DFT results

- Ge vacancy near the SiO2/Ge(001) interface, 4.9 Å on the Ge side of interface 1, site bonded to 4 Ge atoms: r²SCAN (remark: one site in one model; one charge is only metastable; not converged with the cell's size; the same calculation in HSE06 missed its lab check) +1/0 CTL with respect to the VBM of Ge -0.56 eV, 0/-1 CTL with respect to the VBM of Ge -0.09 eV, -2/-3 CTL with respect to the VBM of Ge 0.55 eV
- interstitial O near the HfO2/Ge(001) interface, 1.1 Å into the Ge from interface 1, the upper (001) face of Ge against HfO2, bonded to 2 Ge at charge +2, bonded to 1 Ge + 1 Hf at charge -2: r²SCAN (remark: one site in one model; one charge is only metastable; includes a wider rearrangement of the stack; its rebonding leaves an atom further out short of a bond; not converged with the cell's size; its depth differs with its charge; the same calculation in HSE06 missed its lab check) 0/-1 CTL with respect to the VBM of Ge 1.33 eV, 0/-2 CTL with respect to the VBM of Ge 0.80 eV, -1/-2 CTL with respect to the VBM of Ge 0.28 eV
- Ge vacancy near the Al2O3/Ge(001) interface, 3.3 Å into the germanium beneath its Al2O3-covered top (001) surface (interface 1), position bonded to 4 Ge: HISS (remark: one site in one model; one charge is only metastable; includes a wider rearrangement of the stack; its rebonding leaves an atom further out short of a bond; not converged with the cell's size; the same calculation in HSE06 missed its lab check) +1/0 CTL with respect to the VBM of Ge -0.11 eV
- near-interface B–H complex (B on the Ge site) in GeO2/Ge(001), 3.6 Å from interface 1 on the Ge side: HISS (remark: one site in one model; one charge is only metastable; the same calculation in HSE06 missed its lab check) -1/-2 CTL with respect to the VBM of Ge 0.96 eV